α-cristobalite SiO2(101) with 4.9 single silanols per nm², reaction O-Mo(NMe2)3* + H2O → O-Mo(NMe2)2(OH)* + HNMe2 (co-reactant's ligand exchange; following O-H* + Mo(NMe2)4 → O-Mo(NMe2)3* + HNMe2; the grafted Mo is bonded to one O of the surface), 1.63 nm² cell by transition-state theory on HSE06-D3(BJ)//r2SCAN+rVV10 (remark: r2SCAN+rVV10 missed its lab check on barriers; a lower path may exist; the products lie above the transition state) => log10 of the rate constant of crossing the barrier in s⁻¹ (from the adsorbed state, 300 °C) 9.1, log10 of the rate constant of crossing the barrier in s⁻¹ (from the adsorbed state, 400 °C) 9.5
reaction [CrOF4(OH)]⁻ + HF ⇌ [CrOF5]⁻ + H2O in aqueous solution by ωB97M-V/SMD//B3LYP-D4 with 12 explicit outer waters plus a DLPNO-CCSD(T) correction found without them (remark: not checked against measurements, and ωB97M-V/SMD's mean absolute error on binding constants is 1.8 log units; a large T1 diagnostic; a relaxation didn't converge; a species often fell apart among outer waters) => log10 of the equilibrium constant at 25 °C -9.5
YAG (Y3Al5O12) (Ia-3d), S on O's site by r²SCAN => Bader charge of the S atom (defect charge +6) 2.61 e, Bader charge of the S atom (defect charge +4) 1.07 e, Bader charge of the S atom (defect charge +2) -0.37 e, Bader charge of the S atom (defect charge 0) -1.50 e
CH3CCH* dissociation to CH2CCH* + H* on Si-terminated IrSi(011) (cell axes ordered b < a < c) by harmonic transition-state theory on optB88-vdW//rev-vdW-DF2 (remark: the same calculation in rev-vdW-DF2 missed its lab check on barriers) => log10 of the forward rate constant in s⁻¹ (200 °C) 3.4, log10 of the forward rate constant in s⁻¹ (300 °C) 5.0, log10 of the forward rate constant in s⁻¹ (400 °C) 6.2, log10 of the backward rate constant in s⁻¹ (300 °C, per site at unit coverages) 10.0, log10 of the reaction probability per collision from the gas (300 °C) 0.0
rock-salt TiN (Fm-3m), r2SCAN structure by PBEsol + Boltzmann transport with a constant mean free path (remark: not checked against measurements) => transverse orbital magnetoresistance Δρ/ρ (averaged over three axes, with field times mean free path at 100 T nm) 0.24 %, transverse orbital magnetoresistance Δρ/ρ (averaged over three axes, with field times mean free path at 1000 T nm) 8.0 %, longitudinal orbital magnetoresistance Δρ/ρ (averaged over three axes, with field times mean free path at 100 T nm) 0.10 %, longitudinal orbital magnetoresistance Δρ/ρ (averaged over three axes, with field times mean free path at 1000 T nm) 2.1 %
W-doped β-Ga2O3 (C2/m, 2.5% of Ga sites substituted, 9.5×10²⁰ cm⁻³), charge-neutral periodic doping, site bonded to 6 oxygen atoms, cell fixed to the undoped r2SCAN lattice, no spin-orbit interaction by TASK on r2SCAN geometries (remark: not checked against measurements) => mean energy of the minority-spin W d level in the conduction band (above the valence band edge) 7.20 eV, bottom of the minority-spin W d level in the conduction band (above the valence band edge) 6.92 eV, top of the minority-spin W d level in the conduction band (above the valence band edge) 7.54 eV, filling of the minority-spin W d level in the conduction band 0.0 %, share on W of the minority-spin W d level in the conduction band 52 %
breakup of surface-bound CH3NC into an adsorbed CH2NC fragment and one hydrogen adatom on the scandium/silicon-terminated (010) face of ScSi (c the shortest axis, b the longest) by RPBE//rev-vdW-DF2 => activation barrier from the adsorbed reactant 1.16 eV
surface obtained by adding 1.5 Cl atoms per nm² to bare Cu(111), recoil ejection of CuCl from the surface, kick along the outward normal to the group CuCl as a whole with ligands that it shared with its neighbours, which has 9 Cu-Cu and 2 Cl-Cu bonds to the surface and whose Cu lies 1.84 Å below the highest atom, 0.66 nm² cell at 0 K, one trajectory after a recoil of 4.85 eV by r2SCAN molecular dynamics => largest displacement in the slab (as the CuCl comes clear) 0.17 Å
oxygen vacancy near the a-ZrO2/a-Al2O3 interface, 4.2 Å inside amorphous ZrO2 from interface 1, site with 3 bonds to Zr, E_F set at E_V of amorphous ZrO2, exchange with O2 molecules by HSE (remark: one site in one model; a nearby site is lower; a lower state of another sort isn't counted; a lower structure may be missing; not checked against measurements) => formation energy (charge +2) -2.40 eV
gaseous NiHBr⁺, doublet, rearranged, cation of: bromohydridonickel by ωB97X-D3(BJ) => harmonic wavenumber (mode 1 of 3 in ascending order) 192 cm-1, harmonic wavenumber (mode 2 of 3 in ascending order) 510 cm-1, harmonic wavenumber (mode 3 of 3 in ascending order) 2627 cm-1
ZrO2 (P42/nmc), Li on Zr's site by DD-RSH-CAM (remark: this charge state isn't settled) => distance from the Li atom to its nearest neighbour, O (charge +3) 1.80 Å, displacement of the Li atom from the lattice site (charge +3) 0.71 Å
gaseous VO2F⁻, doublet, anion of: fluorodioxovanadium by ωB97X-D3(BJ) => V-O distance (center to ligand) 1.631 Å, V-F distance 1.842 Å, F-V-O angle 121 degrees, O-V-O angle 118 degrees
gaseous GaCl2(dmae), name: dichloro(2-dimethylaminoethoxo)gallium by ωB97M-V without VV10//ωB97X-D3(BJ) (remark: not checked against measurements) => mean static electronic polarizability 16.6 Å³
Cl-transfer step from adsorbed SiH2Cl to the Ir(111) surface, SiH2Cl* → SiH2* + Cl* by harmonic transition-state theory on rev-vdW-DF2 (remark: this method missed its lab check on barriers; further bonds break past the saddle) => log10 of the forward rate constant in s⁻¹ (200 °C) 9.1, log10 of the forward rate constant in s⁻¹ (300 °C) 9.8, log10 of the forward rate constant in s⁻¹ (400 °C) 10.2, log10 of the backward rate constant in s⁻¹ (300 °C, per site at unit coverages) 7.3
Ti(CH3)* on γ-TiAl(110) with Al termination by rev-vdW-DF2 => shortest bond from adsorbate Ti to surface Ti 2.47 Å, shortest bond from adsorbate Ti to surface Al 2.65 Å, shortest bond from adsorbate C to surface Al 2.20 Å, Ti-C bond length within the adsorbate 2.17 Å, longest C-H bond length within the adsorbate 1.12 Å
Al (Fm-3m), decohesion at a (111) layer of antimony atoms substituting for aluminum, Sb areal density 3.63 nm⁻², i.e. 1 per 4 in-plane primitive cells, uncharged cell, interlayer spacing 2.30 Å at the cut by r²SCAN (remark: this method missed its lab check) => change in the relaxed work of separation per Sb atom (its segregation energy from the crystal to the new surface, negative if it embrittles) -1.50 eV, relative change in the relaxed work of separation (from the pure crystal's) -46.1 %